With r2SCAN+rVV10//rev-vdW-DF2, we obtain for solid Mn(C11H25NPTe)2 (C11H25NPTe has SMILES CC(C)[N-]P(=[Te])(C(C)(C)C)C(C)(C)C) (molecular crystal, SG P21/c, 4 f.u./primitive cell) (remark: the same calculation in rev-vdW-DF2 missed its lab check on differences between like compounds; the crystal's bond lengths may be wrong, to judge by measurements) a static energy of sublimation ΔE_sub, phonons and molecular vibrations excluded of 154.1 kJ mol⁻¹ and a ΔH_subl at 298 K (est., static energy less 2RT) of 149.2 kJ mol⁻¹.
With r2SCAN+rVV10//rev-vdW-DF2, we obtain for solid C6H18Cl2NSbSi2 (SMILES C[Si](C)(C)[N]([Sb]([Cl])[Cl])[Si](C)(C)C) (molecular solid, SG P32, 9 f.u./primitive cell) (remark: the same calculation in rev-vdW-DF2 missed its lab check on differences between like compounds) a static energy of sublimation ΔE_sub, phonons and molecular vibrations excluded of 104.5 kJ mol⁻¹ and a ΔH_subl at 298 K (est., static energy less 2RT) of 99.6 kJ mol⁻¹.
With r2SCAN+rVV10//rev-vdW-DF2, we obtain for the sublimation Al3(C6H18PSi2)3H6(s) → Al3(C6H18PSi2)3H6(g) (C6H18PSi2 has SMILES C[Si](C)(C)[P-][Si](C)(C)C) (molecular crystal, space group P63) (remark: the same calculation in rev-vdW-DF2 missed its lab check on differences between like compounds) a static energy of sublimation ΔE_sub, phonons and molecular vibrations excluded of 162.5 kJ mol⁻¹ and an enthalpy of sublimation at 298 K of 158.5 kJ mol⁻¹.
Calculations on solid Hf(C16H34N2O2)2 (C16H34N2O2 has SMILES CN(CCN(C)CC([O-])C(C)(C)C)CC([O-])C(C)(C)C) (molecular lattice, sp. gr. P-1, primitive-cell Z = 2, hypothetical packing borrowed from the Zr congener, ordered version of a disordered structure) with r2SCAN-D4//rev-vdW-DF2 (remark: the same calculation in rev-vdW-DF2 missed its lab check on differences between like compounds) yield a static energy of sublimation ΔE_sub, phonons and molecular vibrations excluded of 138.8 kJ mol⁻¹, a ΔH_subl at 298 K (est., static energy less 2RT) of 133.8 kJ mol⁻¹ and a D4 contribution to ΔE_sub (static) of 104.8 kJ mol⁻¹.
Calculations on the sublimation Ti2(iPr-amd)2Cl6(s) → Ti2(iPr-amd)2Cl6(g) (molecular crystal, SG P21/c, 2 f.u./primitive cell) with rev-vdW-DF2 (remark: this method missed its lab check on differences between like compounds; this functional's sublimation energies depend on the pseudopotentials) yield a static energy of sublimation ΔE_sub, phonons and molecular vibrations excluded of 190.4 kJ mol⁻¹, an enthalpy of sublimation at 298 K of 187.4 kJ mol⁻¹, an E_coh (relative to isolated molecules at the in-crystal geometry) of 199.9 kJ mol⁻¹ and a ΔE_intra (crystal conformation → relaxed gas-phase conformation) of -9.4 kJ mol⁻¹.
Calculations on solid Pd(C11H11N2)(acac) (C11H11N2 has SMILES Cc1cc(C)c(-c2ccccn2)[n-]1) (molecular crystal, SG P21/c, 8 f.u./primitive cell) with r2SCAN+rVV10//rev-vdW-DF2 (remark: the same calculation in rev-vdW-DF2 missed its lab check on differences between like compounds) yield a static energy of sublimation ΔE_sub, phonons and molecular vibrations excluded of 156.2 kJ mol⁻¹ and a ΔH_subl at 298 K (est., static energy less 2RT) of 151.3 kJ mol⁻¹.
With PBE0-D4//rev-vdW-DF2, we obtain for Fe(C6H4NS)(C5H5) in solid form (crystal of discrete molecules packed in Pnma, primitive cell of 4 f.u.) (remark: the same calculation in rev-vdW-DF2 missed its lab check on differences between like compounds) a static energy of sublimation ΔE_sub, phonons and molecular vibrations excluded of 101.3 kJ mol⁻¹, an enthalpy of sublimation at 298 K of 95.8 kJ mol⁻¹ and a D4 contribution to ΔE_sub (static) of 93.9 kJ mol⁻¹.
Calculations on the sublimation Al2(C11H23NO3)2(Me)2(s) → Al2(C11H23NO3)2(Me)2(g) (C11H23NO3 has SMILES COCCN(CC(C)(C)[O-])CC(C)(C)[O-]) (molecular crystal, space group P-1, Z = 1 in the primitive cell) with r2SCAN-D4//rev-vdW-DF2 (remark: the same calculation in rev-vdW-DF2 missed its lab check on differences between like compounds) yield a static energy of sublimation ΔE_sub, phonons and molecular vibrations excluded of 172.9 kJ mol⁻¹, an enthalpy of sublimation at 298 K of 166.5 kJ mol⁻¹ and a D4 contribution to ΔE_sub (static) of 112.9 kJ mol⁻¹.
Calculations on solid Sc(C12H22NO2)3 (C12H22NO2 has SMILES CCC(C=C([O-])C(C)(C)C)=NCCOC) (molecular crystal, space group P21/c, Z = 4 in the primitive cell, hypothetical structure based on the Er analogue) with r2SCAN+rVV10//rev-vdW-DF2 (remark: the same calculation in rev-vdW-DF2 missed its lab check on differences between like compounds) yield a static energy of sublimation ΔE_sub, phonons and molecular vibrations excluded of 198.4 kJ mol⁻¹ and a ΔH_subl at 298 K (est., static energy less 2RT) of 193.4 kJ mol⁻¹.
Calculations on the sublimation Ga2(C4H11OSi)2(CH2SiMe3)4(s) → Ga2(C4H11OSi)2(CH2SiMe3)4(g) (C4H11OSi has SMILES C[Si](C)(C)C[O-], CH2SiMe3 has SMILES C[Si](C)(C)[CH2-]) (molecular crystal, SG P-1, 2 f.u./primitive cell) with rev-vdW-DF2 (remark: this method missed its lab check on differences between like compounds; this functional's sublimation energies depend on the pseudopotentials) yield a static energy of sublimation ΔE_sub, phonons and molecular vibrations excluded of 169.4 kJ mol⁻¹, an enthalpy of sublimation at 298 K of 165.8 kJ mol⁻¹, an E_coh (relative to isolated molecules at the in-crystal geometry) of 176.7 kJ mol⁻¹ and a ΔE_intra (crystal conformation → relaxed gas-phase conformation) of -7.3 kJ mol⁻¹.
With PBE0-D4//rev-vdW-DF2, we obtain for solid Zr(C16H25NSi)(NMe2)2 (C16H25NSi has SMILES CC(C)(C)[N-][Si](C)(C)[c-]1cc2c(c1)C1CCC2C1) (molecular crystal, space group Pbca, 8 formula units per primitive cell, an ordered model of a disordered crystal) (remark: the same calculation in rev-vdW-DF2 missed its lab check on differences between like compounds) a static energy of sublimation ΔE_sub, phonons and molecular vibrations excluded of 105.6 kJ mol⁻¹, a ΔH_subl at 298 K (est., static energy less 2RT) of 100.7 kJ mol⁻¹ and a D4 contribution to ΔE_sub (static) of 123.7 kJ mol⁻¹.
Calculations on solid Tb(thd)3(C7H10N2) (C7H10N2 has SMILES CN(C)c1ccncc1) (molecular solid, SG P21, 2 f.u./primitive cell) with PBE0-D4//rev-vdW-DF2 (remark: the same calculation in rev-vdW-DF2 missed its lab check on differences between like compounds) yield a static energy of sublimation ΔE_sub, phonons and molecular vibrations excluded of 174.7 kJ mol⁻¹, a ΔH_subl at 298 K (est., static energy less 2RT) of 169.8 kJ mol⁻¹ and a D4 contribution to ΔE_sub (static) of 224.2 kJ mol⁻¹.